## an O vacancy with 2 N in place of 2 O beside it near the interface of amorphous SiO2 on amorphous InGaZnO4, 1.3 Å into the amorphous InGaZnO4 from interface 1
DFT-HSE06 results
remark: one site in one model; the defect moves or rebonds away from this site; this method missed its lab check
14N isotropic hyperfine interaction at the main spin-bearing atom, charge state +3: 40.4 MHz